According to PET-OMat-S (machine-learned potential), Au2AlAsSe4 (I-4) (remark: without LO-TO splitting) has a maximum zone-center phonon frequency (no LO-TO splitting) of 311 cm-1.

According to MACE-MPA-0 (machine-learned potential), CoMn2Ge (#123) has a V/N of 12.2 Å^3/atom.

At the r²SCAN level, Pd9Re2Zr (#123) shows an average DOS within approximately ±0.4 eV of the Fermi level of 0.437 states/eV per atom, a spin polarization P close to the Fermi level of 61.20 % and a highest spin moment of any atom of 2.140 Bohr magnetons.

According to HSE06, InZr3N (#221) has a theoretical E_gap of 0.00 eV.